Task: estimate the r2SCAN result for La<sub>4</sub>CaSi<sub>3</sub>O<sub>13</sub> (P6<sub>3</sub>) (T/K = 300).
Answer: phononic part of the thermal conductivity 1.8 W m-1 K-1, lattice thermal conductivity without isotope scattering 1.9 W m-1 K-1, polycrystalline lattice thermal conductivity (100 nm grain size) 1.5 W m-1 K-1, lattice thermal diffusivity 0.83 mm²/s, ρc_v 2.21 MJ/(m³ K) and anharmonic phonon line width in % of frequency (heat-capacity-weighted average) 2.8
Experimentally, La4CaSi3O13 (P63/m) has a thermal conductivity of 1.9 W/(m K) (single crystal, along c).

Task: estimate the r2SCAN+U result for MnSO3 (R-3) (at 300 K).
Answer: phonon frequency below which 50% of the heat is carried 53 1/cm and phonon frequency below which 90% of the heat is carried 141 1/cm

Q: What does r2SCAN give for beta-beryllium hydroxide?
A: The dω/dP of the highest-frequency phonon is -18.8 cm-1/GPa, the Grueneisen coefficient of the highest-lying vibrational mode is -0.29, the minimum Grüneisen coefficient of vibrational modes with wavenumbers of at least 50 cm-1 is -0.44 and the B<sub>0</sub> is 56 GPa.

Task: estimate the r2SCAN + spin-orbit coupling result for RbTlO<sub>2</sub> (rubidium thallium oxide) (R-3m) (remark: The undoped crystal's own electrons and holes change the coefficient by 10 μV/K or more up to 10¹⁸ per cm³ at 900 K, and the second set's often at heavier doping and lower temperature too. Those values hang on the gap, and on giving electrons and holes the same relaxation time. r2SCAN usually makes a gap too narrow. HSE06 gives these bands a gap of 2.02 eV).
Answer: Seebeck coefficient S (undoped, DOS scattering, 900 K) -643 uV/K

Q: What does r2SCAN and r2SCAN+rVV10 give for BiO(NO3) (Aem2) (remark: signs depend on the cell's orientation)?
A: The electronic contribution to the Pockels coefficient r<sub>42</sub> is 0.39 pm/V, the electronic contribution to the Pockels coefficient r<sub>33</sub> is 0.37 pm/V, the electronic contribution to the Pockels coefficient r<sub>23</sub> is 0.33 pm/V, the electronic contribution to the Pockels coefficient r<sub>13</sub> is -0.73 pm/V and the electronic contribution to the Pockels coefficient r<sub>51</sub> is -0.72 pm/V.

Q: What does r2SCAN give for Au<sub>2</sub>InGa<sub>2</sub> intermetallic (P6<sub>3</sub>/mmc)?
A: The superconducting gap parameter Δ is 0.061 meV, the superconducting London penetration depth is 36 nm, the coherence length is 2400 nm, the renormalized Sommerfeld coefficient γ<sub>0</sub>(1 + λ<sub>ep</sub>) is 5.5 mJ/(K² mol of formula units), the N(E<sub>F</sub>) for both spins is 0.32 per eV per atom and the plasma energy ħω_p is 6.6 eV.

Q: What does r2SCAN + spin-orbit coupling give for mobile holes (h⁺) in orthorhombic perovskite PZO (Pbam)?
A: The Seebeck coefficient at 900 K and a carrier concentration of 1e+18 cm⁻³ is 703 uV/K, the Seebeck coefficient at 900 K and a carrier concentration of 1e+19 cm⁻³ is 505 uV/K, the Seebeck coefficient at 900 K and a carrier concentration of 1e+20 cm⁻³ is 308 uV/K and the Seebeck coefficient at 900 K and a carrier concentration of 1e+21 cm⁻³ is 125 uV/K.

Q: What does r2SCAN+U and HSE06 give for Ba3NiNb2O9 (P-3m1)?
A: The high-frequency dielectric constant is 4.58, the ε<sub>ionic</sub> is 29.6, the optical index n is 2.14, the birefringence is 0.022, the below-gap reflectance is 0.132 and the clamped-ion polarisability is 26.5 Å³ per formula unit.

Q: What does HSE06 + spin-orbit coupling give for ZrIrBi (F-43m)?
A: The Seebeck coefficient S (undoped, DOS scattering, 600 K) is -632 uV/K and the Seebeck coefficient S (undoped, DOS scattering, 900 K) is -418 uV/K.

Q: What does r2SCAN + spin-orbit coupling give for RhSnS (rhodium tin sulfide) (P2<sub>1</sub>/c) (remark: The undoped crystal's own electrons and holes change the coefficient by 10 μV/K or more up to 10¹⁸ per cm³ at 300 K, up to 10¹⁹ at 600 K and up to 10²⁰ at 900 K, and the second set's often at heavier doping and lower temperature too. Those values hang on the gap, and on giving electrons and holes the same relaxation time. r2SCAN usually makes a gap too narrow. HSE06 gives these bands a gap of 0.53 eV)?
A: The intrinsic carrier concentration at 300 K is 4.6e+17 per cm³, the intrinsic carrier concentration at 600 K is 1.6e+19 per cm³ and the intrinsic carrier concentration at 900 K is 7.3e+19 per cm³.

Q: What does r2SCAN give for CuAuGa<sub>2</sub>O<sub>4</sub> (copper gold gallium oxide) (P-6m2) (remark: signs depend on the cell's orientation)?
A: The piezoelectric polarisation per unit strain, e<sub>22</sub> is -0.05 C m⁻².

Q: What does r2SCAN+U and HSE06 give for SrMnC<sub>2</sub>O<sub>6</sub> (R-3)?
A: The highest polar longitudinal optical phonon frequency is 1561 1/cm.

Q: What does r2SCAN + spin-orbit coupling give for mobile holes (h⁺) in Y<sub>2</sub>SrGeN<sub>4</sub> (Cmcm)?
A: The Seebeck coefficient at 600 K and a carrier concentration of 1e+18 cm⁻³ is 734 uV/K, the Seebeck coefficient at 600 K and a carrier concentration of 1e+19 cm⁻³ is 536 uV/K, the Seebeck coefficient at 600 K and a carrier concentration of 1e+20 cm⁻³ is 340 uV/K and the Seebeck coefficient at 600 K and a carrier concentration of 1e+21 cm⁻³ is 151 uV/K.

Task: estimate the r2SCAN+rVV10 result for churchite-(Y) (YPO<sub>4</sub>·2H<sub>2</sub>O).
Answer: distance between the nearest hydrogen and oxygen atoms 0.98 Å, distance between the nearest phosphorus and oxygen atoms 1.54 Å and distance between the nearest yttrium and oxygen atoms 2.26 Å

Q: What does r2SCAN give for chantalite (CaAl<sub>2</sub>SiO<sub>8</sub>H<sub>4</sub>)?
A: The u<sub>rms</sub> of Ca along c at 298 K is 0.072 Å, the root-mean-square displacement of calcium perpendicular to the c axis at 298 K is 0.076 Å, the u<sub>rms</sub> of Al along c at 298 K is 0.064 Å, the root-mean-square displacement of aluminum perpendicular to the c axis at 298 K is 0.069 Å, the u<sub>rms</sub> of H along c at 298 K is 0.183 Å and the root-mean-square displacement of hydrogen perpendicular to the c axis at 298 K is 0.141 Å.

Task: estimate the r2SCAN+rVV10 result for Dy6FeTe2 (P-62m).
Answer: u<sub>rms</sub> of Dy along c at 298 K 0.097 Å, root-mean-square displacement of dysprosium perpendicular to the c axis at 298 K 0.090 Å, u<sub>rms</sub> of Fe along c at 298 K 0.083 Å, root-mean-square displacement of iron perpendicular to the c axis at 298 K 0.127 Å, u<sub>rms</sub> of Te along c at 298 K 0.087 Å and root-mean-square displacement of tellurium perpendicular to the c axis at 298 K 0.087 Å